When the cubic LaPt2 (100)/tetragonal Ba2Nb5O9 (001) interface is calculated with r2SCAN+rVV10, the interface separation energy is 1.83 J/m^2, the shortest interatomic distance across the interface is 2.42 angstrom and the contact potential is -0.70 eV.